Calculated properties

[PBEsol] Mg3Ta2TiOs6 [Cmmm]: formation energy = -0.10 eV per atom
[HSE06] tetragonal BaPRu [P4/nmm, No. 129], (101) surface, 14.9 Å film: density of states within about 0.2 eV of the Fermi level = 0.461 states/eV per atom
[PET-OMat-S (machine-learned potential)] Bi3Sb5P6Se2 [Cm]: formation energy = 0.04 eV per atom
[r2SCAN] BaPtGa3 [I4mm]: theoretical band gap = 0.00 eV
[PBEsol] Si8Ge3C3Sn2 [Pm]: formation energy = 0.36 eV per atom
[PET-OMAD-S (machine-learned potential)] orthorhombic AsSc5Si2 [Fmmm, No. 69], neutral Sc vacancy (14-fold site), 32-atom cell, from the pure elements: formation energy = 1.57 eV
[r2SCAN] orthorhombic NbTi3 [Amm2, No. 38], (010) surface, 4.7 Å film: mean distance to the nearest neighbour = 2.707 Å, distance between the film's outermost nuclei = 2.952 Å, shortest distance between two atoms = 2.681 Å
[v2-sregTM] monoclinic Te4TiZr [P2/m, No. 10], substitutional Li impurity at the Ti site, 1 in 4: density of states within about 0.4 eV of the Fermi level = 0.414 states/eV per atom
[PBEsol] monoclinic AsAuTe [P21/c, No. 14]: formation energy = 0.01 eV per atom
[r2SCAN] rhombohedral C4NbTaTi2 [R-3m, No. 166], neutral antisite Ti on the Ta sublattice, 32-atom cell: mean outward shift of the defect site's first shell of neighbours = -0.013 Å, largest shift of a host atom = 0.014 Å
[PBEsol] cubic Nb3Rh [Pm-3n, No. 223], substitutional Cu impurity at the Rh site, 1 in 8: density of states within about 0.4 eV of the Fermi level = 0.933 states/eV per atom
[HISS] tetragonal Fe2MnNi3 [P4/nmm, No. 129], (101) surface, 9.9 Å film (remark: doubtful): work function = 3.97 eV